Simulation summary

Task: estimate the r2SCAN meta-GGA result for Y2Ge3N4 in I-4m2.
Answer: net magnetic moment μ 0.00 μB per atom

Q: What does r2SCAN+U+rVV10 give for NiCoO3 in R3c?
A: The net magnetic moment μ is 0.20 μB per atom.

Task: estimate the r2SCAN meta-GGA result for La3InO6 in Ia-3.
Answer: net magnetic moment μ 0.00 μB per atom

Task: estimate the r2SCAN+U result for molybdenum sesquioxide in P63/mcm.
Answer: net magnetic moment μ 0.00 μB per atom

Task: estimate the r2SCAN meta-GGA result for RbPbBi in Pnma.
Answer: net magnetic moment μ 0.00 μB per atom

Q: What does r2SCAN+rVV10 give for NiSb2Te5 in R-3m?
A: The net magnetic moment μ is 0.00 μB per atom.

Task: estimate the r2SCAN meta-GGA result for SrCr3Ga5 in P4/nmm (remark: the magnetic order is undecided).
Answer: net magnetic moment μ 0.00 μB per atom

Task: estimate the r2SCAN meta-GGA result for CoNi2B2 in Pnnm.
Answer: net magnetic moment μ 0.00 μB per atom